loss of H2O from Ni(CO)2(OH2) to give Ni(CO)2 in the gas phase
functional: r2SCAN-D4//ωB97X-D3(BJ)
remark: not checked against measurements
bond dissociation energy at 0 K: 0.70 eV